* Ga5N2As2Sb in R3m, No. 160: PET-OMAD-S (machine-learned potential) formation energy -0.02 eV/atom
* Ge2SnTe4 in C2/m, No. 12: LDA formation energy -0.09 eV/atom
* HgSnS2 in Amm2, No. 38: MACE-MPA-0 (machine-learned potential) (remark: doubtful: it includes the strain energy of another functional's geometry) formation energy -0.14 eV/atom
* Rh7Sn3 in C2/m, No. 12: MS-PBEl (remark: doubtful: it includes the strain energy of another functional's geometry) formation energy -0.35 eV/atom
* GaAl4PAs4 in R3m, No. 160: MACE-MPA-0 (machine-learned potential) formation energy -0.48 eV/atom
* LuIn4 in P21/m: PBEsol formation energy -0.25 eV/atom
* Pb7S5Se2 in C2/m, No. 12: r²SCAN+rVV10 (remark: doubtful: it includes the strain energy of another functional's geometry) formation energy -0.73 eV/atom
* TiTaMo5 in Fmm2, No. 42: HSE06 formation energy -0.04 eV/atom
* Si5Ge6C in P3m1, No. 156: PET-OMat-S (machine-learned potential) formation energy 0.22 eV/atom
* Mg2HfZrRh2Ga2 in P-4m2, No. 115: BLYP (remark: doubtful: it includes the strain energy of another functional's geometry) formation energy -0.49 eV/atom
* Mg3Y3RhCuZn in P-62c: PET-OMat-S (machine-learned potential) formation energy -0.38 eV/atom
* La4PTe2Se in P2/m, No. 10: LAK (remark: doubtful: it includes the strain energy of another functional's geometry) formation energy -1.89 eV/atom